Computed values

When a C atom (bonded to H, 2 C and Co; one of 5 alike) of intact adsorbed CoCp(CO)2 on clean C54-TiSi<sub>2</sub>(001) (coverage 0.64 per nm²) is calculated with RPBE ΔSCF on r²SCAN+rVV10 geometries (remark: its lab check passed, but had no case like this; the thin slab distorts; the surface is metastable, as it has a lower form; at best metastable, as a reacted form is lower; a bond of the surface opens), the core-level C 1s binding energy (from the Fermi level, calibrated to one measured line) is 284.83 eV.
When formation of cyclo[C(CHCH)CHCHCHCHCH]* and H* from cyclo[C(CHCH<sub>2</sub>)CHCHCHCHCH]* on the Mo(111) facet is calculated with rev-vdW-DF2 (remark: not checked against measurements), the reaction energy (each species adsorbed separately) is -0.03 eV.
We ran r²SCAN-D4//ωB97X-D3(BJ) on the gas-phase EI fragmentation pathway GeH<sub>2</sub>(SiH<sub>3</sub>) + e⁻ → GeH(SiH<sub>3</sub>) + H⁺ + 2e⁻ (remark: not checked against measurements) and found that its thermochemical threshold energy at 0 K is 16.32 eV.
When gaseous AlMe2(CF3) (name: dimethyl(trifluoromethyl)aluminium) is calculated with PBE0-D3(BJ)//ωB97X-D3(BJ) (remark: not checked against measurements), the adiabatic electron affinity is 0.71 eV and the anion vertical detachment energy is 1.59 eV.
We ran transition-state theory on ωB97M-V//r²SCAN+rVV10 on the reaction Ru(CO)3(tmm·H)* + H2 → Ru(CO)2(tmm·H)(H2)* + CO on hydroxylated monoclinic ZrO2(-111), with 4.5 bridging OH per nm², carrying the product of O-H* + Ru(tmm)(CO)3 → O-Ru(CO)3(tmm·H)* (1.33 nm² cell, gas at 10 Pa) (remark: not checked against measurements) and found that its Arrhenius activation energy of desorption of the gaseous product (250 °C) is 0.33 eV and its log10 of the rate constant of desorption of the gaseous product in s⁻¹ (250 °C) is 12.1.
When interstitial N in β-Si3N4 (P63/m) (charge -3, C3h symmetry) is calculated with PBEsol at r²SCAN's lattice, the mean distance from N to 3 Si neighbours (for the defect's N) is 1.759 Å.
We ran DD-PBE0 on HSE06 geometries on Ru<sub>Hf</sub> in monoclinic HfO<sub>2</sub> (charge -1, spin 1/2, about C1 symmetry, nucleus: O with 1 Ru at 1.99 Å and 2 Hf at 2.01 to 2.11 Å, 1.99 Å from the atom with the most spin) and found that its isotropic ¹⁷O hyperfine coupling a is 0.67 MHz, its axial ¹⁷O hyperfine coupling b (A∥ = a + 2b) is -6.20 MHz, its quadrupole coupling eQVzz/h of ¹⁷O is -3.51 MHz and its net spin on the atom (in its Voronoi cell) is 0.033 electrons.
We ran r2SCAN meta-GGA on an O atom (bonded to 1 Ga and 3 Zn; 3.30 Å from the defect) at an O vacancy holding two H (charge 0; as two H on metals; the missing O was bonded to 1 In, 1 Ga and 1 Zn; nearest metals Ga at 2.2 Å, Zn at 2.2 Å, In at 2.3 Å, Zn at 3.3 Å and Zn at 3.5 Å) in amorphous mixed oxide of indium, gallium and zinc in the atomic proportions 1:3:6 (remark: not checked against measurements; a learned potential made the glass; with the core hole its sign may differ) and found that its initial-state O 1s binding-energy shift (relative to its element's mean in the defect-free film) is 0.39 eV and its initial-state O 1s binding-energy shift (relative to the same atom without the defect) is 0.02 eV.
We ran r2SCAN meta-GGA on the recoil ejection of Cl from the surface of initially bare Si(100), with buckled dimers (p(2×2)), then modified (added HCl: 3.4 per nm²) (kick along the outward normal to the Cl atom, which has 1 Cl-Si bond to the surface and is outermost, 1.18 nm² cell at 0 K) (remark: this method missed its lab check on differences between elements' cohesive energies) and found that its frozen-atom removal energy (to take neutral Cl far away with every atom frozen) is 4.12 eV.
When an ordered monolayer of the thiol C2H6S (R-SH → RS* + ½ H2, R = ethyl) on bare Ag(111) surface is calculated with rev-vdW-DF2 (remark: this kind of calculation missed its lab check; without the metal adatoms that real thiolates bind), the packing density with the lowest energy per molecule (out of 3.97, 4.63 and 5.56) is 4.63 molecules/nm².
We ran r²SCAN + transition-state theory on O-site vacancy in amorphous quaternary In–Ga–Zn–O, In:Ga:Zn = 5:1:3 (168-atom sample no. 5) (remark: a learned potential made the glass; not checked against measurements) and found that its activation energy of the defect's diffusivity (charge +2, 100 to 400 °C) is 1.39 eV and its log10 of the diffusivity's Arrhenius prefactor in cm²/s (charge +2, 100 to 400 °C) is -1.4.
When *CH<sub>3</sub>CHCHC → *CH<sub>2</sub>CHCHC + *H on the Co/Si-terminated CoSi(100) facet is calculated with optB88-vdW//rev-vdW-DF2 (remark: not checked against measurements), the reaction energy (each species adsorbed separately) is 0.39 eV.
When substitutional S on the Si site at the CoSi<sub>2</sub>(111)/3C-SiC(111) coincidence interface (both sides Si-terminated) (one solute atom per 1.10 nm², matched at 9:13 surface cells, rotated by 13.9°, SiC strained by 1.5% and 1.5%) is calculated with r2SCAN meta-GGA (remark: not checked against measurements; an idealized interface, with no sites tried inside the SiC; includes a transfer of charge that parted faces wouldn't have), the free-surface segregation energy from a substitutional site in bulk CoSi2 (negative if bound) (solute on the SiC fracture surface) is -1.74 eV.
When the reaction O-H* + butanal → O-(butanal·H)* on amorphous MoO3 with 4.1 OH per nm² (a model of molybdenum's native oxide) (1.46 nm² cell, gas at 10 Pa) is calculated with transition-state theory on HSE06-D3(BJ)//r²SCAN+rVV10 (remark: r2SCAN+rVV10 missed its lab check on sticking probabilities; an upper limit; from a constrained structure, not a true saddle; one patch of a glass that a learned potential made; with estimated vibrations), the Arrhenius activation energy of the reaction from the adsorbed state (250 °C) is 0.67 eV, the log10 of the rate constant of the reaction from the adsorbed state in s⁻¹ (250 °C) is 5.4, the log10 of the reverse rate constant in s⁻¹ (250 °C) is 4.6 and the log10 of the forward rate per site in s⁻¹, ignoring the reverse reaction (250 °C) is 0.0.
When one Rh atom on free-standing monolayer 1H-MoSe2 with two Se vacancies, one in each face and as close as they can be is calculated with r²SCAN+rVV10 (remark: not checked against measurements; the saddle is unconfirmed; leaving the opening costs more), the barrier to pass through the sheet from where it lands is 1.43 eV.
We ran CCSD(T)//ωB97X-D3(BJ) on the gas-phase dissociation Sn(vinyl) → Sn + C2H3 (remark: not checked against measurements; an atom's spin-orbit lowering may be too small) and found that its bond dissociation energy at 0 K is 2.63 eV.